Computed values

Formula & Symmetry & Functional & ΔH$_f$ [eV/atom] \\
\hline
MgSrGe & Pnma & HSE06 & -0.59 \\
Zr$_2$Br$_3$Cl$_3$ & P$\bar{6}$2m & r2SCAN+rVV10 & -1.85 \\
Mn$_5$Na$_2$As$_4$ & R$\bar{3}$m & r2SCAN & -0.46 \\
VAg$_3$Se$_4$ & P$\bar{4}$3m & r2SCAN+rVV10 & -0.33 \\